First-principles data

r²SCAN+D3(BJ) predicts that ordered AlSe0.5S0.5 (Pmn21, no. 31) has a computed minimum direct energy gap of 2.100 eV.
SCAN+rVV10 predicts that Hf4ZrS9Te (P3m1, no. 156) (+3% [11-20] uniaxial strain, lateral dimensions fixed) has an electronic density of states near the Fermi level (within about 0.4 eV) of 0.198 states/eV per atom.
HSE06+D3(BJ) gives ReMoSSe3 (P3m1, no. 156) a formation energy per atom of -0.52 eV atom⁻¹.
PBEsol+DMFT predicts that Ti4CdAg (P4/mmm) has a maximum long-time d-shell magnetic moment in the paramagnetic phase of 0.160 μB, a largest instantaneous d-shell moment m_inst of 1.693 μB and a ratio of the quasiparticle effective mass to the band mass of 1.190.
LDA predicts that InBN2 (P-4m2, no. 115) has a computed minimum direct energy gap of 0.796 eV.
BLYP gives HfCuZn intermetallic (Immm, no. 71) an electronic density of states near the Fermi level (within about 0.2 eV) of 0.765 states/eV per atom.
PBEsol gives LaScO3 (lanthanum scandium oxide) (R-3, no. 148) a formation energy per atom of -3.48 eV atom⁻¹.
rev-vdW-DF2 predicts that Sn2GeSi5 (Pmm2) has an average volume per atom of 24.1 A^3/atom.